Calculated properties

Compound & System & Theory & Remark & Result \\
\hline
interstitial O in amorphous InGaZnO4 of low density (5.24 g/cm³) & at a site where it rests at charge 0 as a peroxide ion, with O bonded to Zn at 1.96 Å, Zn at 2.10 Å, In at 2.23 Å, and O bonded to Zn at 2.01 Å, In at 2.32 Å & r2SCAN meta-GGA & a learned potential made the glass; not checked against measurements, and a related check on crystals missed; the RPA puts such levels lower in energy; one site in one model & (2-/0) thermodynamic transition level below the conduction band edge 0.86 eV \\
interstitial O in amorphous In-Ga-Zn-O with an In:Ga:Zn atomic ratio of 1:3:2 & site mean & DD-PBE0 & a learned potential made the glass; not checked against measurements, and a related check on crystals missed & (2-/0) thermodynamic transition level below the conduction band edge 1.77 eV; (2-/0) thermodynamic transition level above the valence band edge 2.19 eV \\
self-trapped hole center in the peroxide configuration (q = +2) in amorphous In-Ga-Zn oxide (10:1:1 cation ratio) & within a few Å of an O site at E_V, initially d(O–Zn) = 1.91 Å and d(O–In) = 2.09, 2.11 Å & HSE06 (relaxed in HSE06) & a learned potential made the glass; not checked against measurements, and a related check on crystals missed; one site in one model & (0/2+) thermodynamic transition level below the conduction band edge 1.14 eV; (0/2+) thermodynamic transition level above the valence band edge 0.98 eV \\
N_O in amorphous In-Ga oxide (In:Ga = 1:5) & on a threefold-coordinated O site with Ga neighbors at 1.80, 1.85 and 1.95 Å in the pristine host & HSE06 hybrid DFT & a learned potential made the glass; not checked against measurements, and a related check on crystals missed; a single hole may be bound too weakly; one site in one model & (0/1+) thermodynamic transition level below the conduction band edge 1.95 eV; (1-/0) thermodynamic transition level below the conduction band edge 0.86 eV; (0/1+) thermodynamic transition level above the valence band edge 1.24 eV; (1-/0) thermodynamic transition level above the valence band edge 2.33 eV \\
an O vacancy in amorphous In-Ga-Zn oxide (In:Ga:Zn = 2:1:3) & 162-atom sample no. 4 & HISS & a learned potential made the glass; not checked against measurements; corrected for the glass's own relaxation & E_c − E(+2/0), lowest-energy site for each charge state -0.38 eV \\
interstitial O in amorphous In-Ga-Zn-O with an In:Ga:Zn atomic ratio of 3:1:1 & site hosting a peroxide anion at net defect charge 0, cation–O distances 1.97 Å (Ga) and 2.19 Å (In) for one atom, 2.01 Å (Zn) and 2.20 Å (In) for the other & DD-PBE0 & a learned potential made the glass; not checked against measurements, and a related check on crystals missed; a single hole may be bound too weakly; one site in one model; a lower form of another sort isn't counted & (1-/0) thermodynamic transition level below the conduction band edge 0.01 eV; (2-/1-) thermodynamic transition level below the conduction band edge 1.42 eV; (1-/0) thermodynamic transition level above the valence band edge 2.78 eV; (2-/1-) thermodynamic transition level above the valence band edge 1.37 eV \\
nitrogen-on-oxygen substitutional defect in amorphous indium-gallium-zinc oxide (In:Ga:Zn molar ratio of 2:1:1) & O site, d(Ga–O) = 1.83, 1.84 Å and d(Zn–O) = 2.03 Å in the defect-free cell & DD-PBE0 & a learned potential made the glass; not checked against measurements, and a related check on crystals missed; a single hole may be bound too weakly; one site in one model & (0/1+) thermodynamic transition level below the conduction band edge 1.05 eV; (1-/0) thermodynamic transition level below the conduction band edge 1.26 eV; (0/1+) thermodynamic transition level above the valence band edge 2.28 eV; (1-/0) thermodynamic transition level above the valence band edge 2.07 eV \\
N_O in amorphous Ga-Zn oxide (Ga:Zn = 2:1) & at the oxygen site bound to gallium at 1.85 and 1.92 Å and to zinc at 2.20 and 2.24 Å prior to defect formation & r2SCAN meta-GGA & a learned potential made the glass; not checked against measurements, and a related check on crystals missed; a single hole may be bound too weakly; one site in one model; may include the glass's own relaxation & (0/1+) thermodynamic transition level below the conduction band edge 1.44 eV; (1-/0) thermodynamic transition level below the conduction band edge 1.02 eV; (0/1+) thermodynamic transition level above the valence band edge 0.60 eV; (1-/0) thermodynamic transition level above the valence band edge 1.02 eV \\
N_O in amorphous In-Ga oxide (In:Ga = 1:1) & at the oxygen site bound to gallium at 1.98 and 2.04 Å and to indium at 2.16 and 2.54 Å prior to defect formation & HISS & a learned potential made the glass; not checked against measurements, and a related check on crystals missed; one site in one model & (1-/1+) thermodynamic transition level below the conduction band edge 1.28 eV; (1-/1+) thermodynamic transition level above the valence band edge 2.22 eV \\
CH3 on N's site in free-standing monolayer h-BN & - & rev-vdW-DF2 & the same atoms are lower as another defect; the conduction band edge is a weakly bound state; such values missed their lab check & (0/2+) thermodynamic transition level below the conduction band edge 5.83 eV; (2-/0) thermodynamic transition level below the conduction band edge -0.57 eV \\
N_O in amorphous In-Zn oxide (In:Zn = 1:3) & site: O, original first shell: 3 Zn at 1.95/1.99/2.04 Å + 1 In at 2.08 Å & HSE06 hybrid DFT & a learned potential made the glass; not checked against measurements, and a related check on crystals missed; a single hole may be bound too weakly; one site in one model; may include the glass's own relaxation & (0/1+) thermodynamic transition level below the conduction band edge 0.31 eV; (1-/0) thermodynamic transition level below the conduction band edge 0.72 eV; (0/1+) thermodynamic transition level above the valence band edge 1.77 eV; (1-/0) thermodynamic transition level above the valence band edge 1.36 eV \\
interstitial O in amorphous In-Ga-O with an In/Ga atomic ratio of 3/1 & at a site where it rests at charge 0 as a peroxide ion, with O bonded to In at 2.16 Å, In at 2.25 Å, In at 2.45 Å, and O bonded to Ga at 2.01 Å, In at 2.10 Å & DD-PBE0 & a learned potential made the glass; not checked against measurements, and a related check on crystals missed; one site in one model & (2-/0) thermodynamic transition level below the conduction band edge 0.83 eV; (2-/0) thermodynamic transition level above the valence band edge 2.14 eV \\
interstitial O in amorphous In-Ga-O with an In/Ga atomic ratio of 2/1 & peroxide when q = 0, with d(O–In) = 2.15, 2.15 Å for one O, d(O–Ga) = 1.93 Å and d(O–In) = 2.30 Å for the other & HSE06 (relaxed in HSE06) & a learned potential made the glass; not checked against measurements, and a related check on crystals missed; one site in one model & (1-/0) thermodynamic transition level below the conduction band edge -0.02 eV; (2-/1-) thermodynamic transition level below the conduction band edge 1.10 eV; (2-/0) thermodynamic transition level above the valence band edge 2.04 eV; (1-/0) thermodynamic transition level above the valence band edge 2.60 eV; (2-/1-) thermodynamic transition level above the valence band edge 1.49 eV \\
missing oxygen atom in amorphous In-Ga-Zn oxide with In, Ga and Zn in the atomic ratio 2:1:2 & number of atoms: 161, sample index: 6 & HSE06 hybrid DFT & a learned potential made the glass; not checked against measurements; the RPA puts such levels lower in energy & E_c − E(+2/0), lowest-energy site for each charge state -0.40 eV \\
N_O in amorphous In-Zn oxide (In:Zn = 1:2) & on a threefold-coordinated O site with Zn neighbors at 1.86, 1.90 and 1.90 Å in the pristine host & HSE06 hybrid DFT & a learned potential made the glass; not checked against measurements, and a related check on crystals missed; a single hole may be bound too weakly; one site in one model & (0/1+) thermodynamic transition level below the conduction band edge 0.49 eV; (1-/0) thermodynamic transition level below the conduction band edge 0.33 eV; (0/1+) thermodynamic transition level above the valence band edge 1.75 eV; (1-/0) thermodynamic transition level above the valence band edge 1.91 eV \\
F_O defect in amorphous In2O3 & on a threefold-coordinated O site with In neighbors at 2.04, 2.05 and 2.10 Å in the pristine host & HSE06 hybrid DFT & a learned potential made the glass; not checked against measurements; one site in one model; may include the glass's own relaxation; the ion has left its site, so it's more like an interstitial near a neutral vacancy & (1-/1+) thermodynamic transition level below the conduction band edge -0.59 eV \\
interstitial H in amorphous In-Ga-O with an In/Ga atomic ratio of 1/2 & number of atoms: 180, sample index: 1 & HSE06 hybrid DFT & a learned potential made the glass; not checked against measurements; the RPA puts such levels lower in energy & thermodynamic transition level (+1/-1) below E_C (most favorable site per charge state, only hydride configurations at q = -1) -0.67 eV; E_c − E(+1/-1), lowest-energy site for each charge state -0.31 eV \\
single hydrogen atom at an oxygen vacancy site in amorphous In-Ga-Zn oxide, cation ratio In:Ga:Zn = 1:1:4 & site mean & DD-PBE0 & a learned potential made the glass; not checked against measurements; some of its traps are shallow in r2SCAN, and may ionise in a larger cell & (1-/1+) thermodynamic transition level below the conduction band edge -0.32 eV; energy separation E_C − E_T for the +1/-1 transition, each charge state having made any downhill hop -0.38 eV \\
interstitial O in amorphous In-Ga-Zn-O with an In:Ga:Zn atomic ratio of 1:3:6 & at a site where it rests at charge 0 as a peroxide ion, with O bonded to Zn at 2.04 Å, In at 2.27 Å, Zn at 2.34 Å, and O bonded to Zn at 1.99 Å, Zn at 2.12 Å & DD-PBE0 & a learned potential made the glass; not checked against measurements, and a related check on crystals missed; a single hole may be bound too weakly; one site in one model & (1-/0) thermodynamic transition level below the conduction band edge 1.31 eV; (2-/1-) thermodynamic transition level below the conduction band edge 1.74 eV; (1-/0) thermodynamic transition level above the valence band edge 2.29 eV; (2-/1-) thermodynamic transition level above the valence band edge 1.86 eV \\
N_O in amorphous Ga-Zn oxide (Ga:Zn = 1:1) & at the oxygen site bound to gallium at 1.92 and 1.96 Å and to zinc at 2.00 and 2.21 Å prior to defect formation & HSE06 (relaxed in HSE06) & a learned potential made the glass; not checked against measurements, and a related check on crystals missed; the RPA puts such levels lower in energy; one site in one model & (1-/1+) thermodynamic transition level below the conduction band edge 1.85 eV \\
fluorine-on-oxygen substitutional defect in amorphous indium-gallium-zinc oxide (In:Ga:Zn molar ratio of 1:1:2) & O site, d(Zn–O) = 1.88, 1.88 Å and d(In–O) = 2.08 Å in the defect-free cell & DD-PBE0 & a learned potential made the glass; not checked against measurements; one site in one model; may include the glass's own relaxation; includes a lasting rearrangement of the glass & (1-/1+) thermodynamic transition level below the conduction band edge -0.32 eV \\
interstitial H in amorphous In-Ga-Zn-O with an In:Ga:Zn atomic ratio of 4:1:1 & number of atoms: 174, sample index: 1 & r2SCAN meta-GGA & a learned potential made the glass; not checked against measurements; the RPA puts such levels lower in energy; the trap may ionise in a larger cell & E_c − E(+1/-1), lowest-energy site for each charge state -1.09 eV \\
N_O in amorphous In-Zn oxide (In:Zn = 2:1) & on a threefold-coordinated O site with In neighbors at 2.05, 2.11 and 2.13 Å in the pristine host & HSE06 hybrid DFT & a learned potential made the glass; not checked against measurements, and a related check on crystals missed; the RPA puts such levels lower in energy; one site in one model & (1-/1+) thermodynamic transition level below the conduction band edge 0.49 eV \\
O2 as a molecular interstitial in an amorphous oxide with cation composition In:Zn = 1:5 & at a site beside a void where it rests at charge -1 as a superoxide ion, with O bonded to Zn at 2.11 Å, Zn at 2.12 Å, and O bonded to Zn at 2.22 Å & DD-PBE0 & a learned potential made the glass; not checked against measurements, and a related check on crystals missed; one site in one model & (2-/1-) thermodynamic transition level below the conduction band edge 0.51 eV \\
interstitial O2 molecule in a-InGaZnO of composition In:Ga:Zn = 4:2:3 & at a site beside a void where it rests at charge 0 as a triplet O2 molecule, with O bonded to In at 2.51 Å, In at 2.64 Å, and O bonded to no metal & HSE06 hybrid DFT & a learned potential made the glass; not checked against measurements, and a related check on crystals missed; one site in one model & (2-/0) thermodynamic transition level below the conduction band edge 0.46 eV; (1-/0) thermodynamic transition level below the conduction band edge 0.76 eV; (2-/1-) thermodynamic transition level below the conduction band edge 0.17 eV \\
interstitial H in amorphous In-Ga-Zn-O with an In:Ga:Zn atomic ratio of 2:3:1 & number of atoms: 174, sample index: 6 & HSE06 (relaxed in HSE06) & a learned potential made the glass; not checked against measurements; the RPA puts such levels lower in energy & thermodynamic transition level (+1/-1) below E_C (most favorable site per charge state, only hydride configurations at q = -1) -0.68 eV; E_c − E(+1/-1), lowest-energy site for each charge state -0.22 eV \\
chlorine-on-oxygen substitutional defect in amorphous indium-gallium-zinc oxide (In:Ga:Zn molar ratio of 1:2:1) & site mean & DD-PBE0 & a learned potential made the glass; not checked against measurements; some of its traps are shallow in r2SCAN, and may ionise in a larger cell & (1-/1+) thermodynamic transition level below the conduction band edge -0.25 eV \\
amorphous Ga2O3 with an O vacancy & number of atoms: 180, sample index: 8 & HSE06 hybrid DFT & a learned potential made the glass; not checked against measurements; the RPA puts such levels lower in energy & E_c − E(+2/0), lowest-energy site for each charge state 0.70 eV \\
missing oxygen atom in amorphous In-Ga-Zn oxide with In, Ga and Zn in the atomic ratio 1:4:1 & number of atoms: 174, sample index: 7 & r2SCAN meta-GGA & a learned potential made the glass; not checked against measurements; the RPA puts such levels lower in energy & E_c − E(+2/0), lowest-energy site for each charge state -0.15 eV \\
F on O's site in amorphous In-Ga-Zn oxide (In:Ga:Zn = 5:1:3) & mean over sites & HSE06 hybrid DFT & a learned potential made the glass; not checked against measurements; some sites trap no further electrons; some of its traps are shallow in r2SCAN, and may ionise in a larger cell & (1-/1+) thermodynamic transition level below the conduction band edge -1.00 eV \\